DFT results

## Ga8SbAs7 [F-43m]
DFT (r2SCAN) results
lattice thermal conductivity along the a axis at room temperature from the Boltzmann transport equation with r2SCAN: 28.12 W/m·K
lattice thermal cond. κ_latt ∥ b (T = 300 K, r2SCAN, Boltzmann eq.): 28.12 W/m·K
κ_L along c at room temperature (r2SCAN-BTE): 28.12 W/m·K
Λ at κ_cum/κ_L = 0.5 (r2SCAN phonon BTE, 300 K): 251.1 nm
directionally averaged lattice thermal conductivity κ_l at room temperature for a monoisotopic composition (Peierls–Boltzmann equation, r2SCAN): 28.76 W/m·K
relative weight of four-phonon processes in the scattering of heat-conducting phonons at room temperature (r2SCAN Boltzmann transport): 9.0 %

## KSn2 [P63/mmc]
phonons alone in r2SCAN, at 300 K results
mean free path of conduction electrons at room temperature with the r2SCAN meta-GGA: 4.5 nm

## Tb7RhI12 [No. 148]
hybrid DFT (HSE06) results
cell volume per atom: 39.1 Å³/atom

## CsLa2CuSe4 [No. 63]
DFT (r2SCAN) results
bulk elastic modulus: 43 GPa

## Mn3Al5 [No. 139]
DFT (r2SCAN) results
calculated density: 4.38 g/cm3
formation energy ΔE_cp relative to the most competing phases: 27 meV per atom
cohesive energy of the solid: 3.71 eV per atom
density of states at the Fermi level: 0.38 per eV per atom

## Ti3NbIn2C2 [No. 156]
DFT (PBEsol) results
cell volume per atom: 14.8 Å³/atom

## CaPb2UO6 [No. 14]
DFT (r2SCAN) results
bulk elastic modulus: 54 GPa

## Hf2Mn3Ir [No. 194]
DFT (r2SCAN) results
remark: the magnetic order is undecided
largest local moment: 3.12 Bohr magnetons
net magnetization: 0.00 T
abs((N_↑ − N_↓)/(N_↑ + N_↓)) at E_F: 0.00 %
magnetic energy difference ΔE = E_other − E_FM (lowest-energy other order): -46 meV per magnetic atom

## AsTeS2 [P1]
r2SCAN+D4 results
cell volume per atom: 30.1 Å³/atom

## BaDyCuTe3 [No. 63]
DD-RSH-CAM results
remark: 4f levels left out
theoretical VBM–CBM gap: 1.36 eV

## SrNiSn [Pnma]
r2SCAN, from the Fermi surface results
⟨ω_p⟩: 3.17 eV

## Pd2As [P-62m]
DFT (r2SCAN) results
E_f: -0.36 eV per atom

## Zr2ZnIn3 [I-4m2]
r2SCAN+rVV10 results
bulk elastic modulus: 99 GPa

## La4IrHg [No. 216]
r2SCAN, intrinsic part, bands filled at 300 K results
unconventional spin Hall conductivity (r²SCAN, spin polarisation along the spin flow): 0 ħ/e S/cm
spin Hall conductivity σ_SH from the r2SCAN meta-GGA: 143 ħ/e S/cm

## ordered MgSiSb1.5P0.5 [No. 5], (30-1) surface plane
DFT (r2SCAN) results
surface formation energy: 0.60 J/m^2

## SrMgAsO4F [C2/c], temperature: 300
Boltzmann equation in PET-MAD, on a structure that the potential relaxed and DFT didn't results
relative weight of the Wigner coherence term in κ_lat at room temperature (BTE with an ML interatomic potential): 13.81 %
relative contribution of four-phonon processes to the scattering of heat-carrying modes at room temperature, from the Boltzmann transport equation with a machine-learned potential: 10.4 %
MFP below which phonons contribute 50% of κ_lat at room temperature (ML potential, BTE): 8.4 nm
a-axis lattice thermal conductivity at room temperature (BTE, machine-learned potential): 3.19 W/m·K
MLIP-BTE κ_l ∥ b at room temperature: 2.60 W/m·K
c-axis lattice thermal conductivity at room temperature from the Boltzmann transport equation with a machine-learned potential: 2.83 W/m·K

## La6CoTl2 [No. 38], gap: HSE06
Meep, on r2SCAN+rVV10 results
reticle-induced offset in best focus between two pitches: 13.5 nm
photomask dense-line image contrast: 92.9 %

## RuGe2 [No. 12]
r2SCAN, from the Fermi surface results
⟨ω_p⟩: 1.18 eV

## Lu3CuO6 [No. 2]
strained cells' stresses (r2SCAN+U) results
longitudinal modulus used as AMSET input: 268 GPa

## BaIrIn6 [Immm]
DFT (r2SCAN) results
calculated density: 7.79 g/cm3
formation energy ΔE_cp relative to the most competing phases: 68 meV per atom
cohesive energy of the solid: 3.31 eV per atom
density of states at the Fermi level: 0.48 per eV per atom

## anticotunnite sodium sulphide
rev-vdW-DF2 results
frequency of the highest optical mode at q = 0 neglecting LO–TO splitting: 254 cm^-1

## AgZn3InS5 [No. 1], temperature: 300, mass of: Ag, mass: 63.5
Boltzmann equation in r2SCAN, with Ag's mass set to 63.5 results
κ_l,avg (300 K, BTE, r2SCAN, mass of one element modified): 6.09 W/m·K
maximum directional κ_L at room temperature from the r2SCAN phonon Boltzmann transport equation with one element's mass modified: 6.49 W/m·K
lowest directional κ_L at room temperature (r2SCAN, phonon BTE, mass of one element altered): 5.78 W/m·K
ratio of κ_ph along the most conductive direction to that along the least conductive at room temperature with one element assigned a different mass (Boltzmann transport, r²SCAN meta-GGA): 1.12
isotopically pure average lattice thermal conductivity at room temperature (r2SCAN, BTE, one element's mass changed): 6.13 W/m·K
mean relative phonon linewidth at room temperature (BTE, r2SCAN, one element's mass changed): 2.28 %

## barium antimonate [No. 162], gap: HSE06, wavelength: 589, thickness: 500
r2SCAN with independent particles and HSE06's gap, where absorption reaches 1 per μm results
remark: by direct transitions alone, 0.50 eV above the indirect gap
optical absorption edge taken at α = 1 μm⁻¹: 5.44 eV

## K2Pb2O3 [No. 199]
hybrid DFT (HSE06) results
theoretical VBM–CBM gap: 2.26 eV